First-principles data

1. perovskite SrZrO3 supercell of 8 formula units with 1 Zr replaced by Al and another 1 by Ta, lowest-energy arrangement among those sampled, no residual stress, space group P-1, pseudocubic axes a ≤ b ≤ c, single domain, 0 K, constant-strain conditions: r²SCAN+rVV10 with PBEsol's Born charges and ε∞ (remark: this method missed its lab check) lowest principal static dielectric constant 31.1, middle eigenvalue of ε_static 34.5, highest principal value of the static permittivity tensor 63.7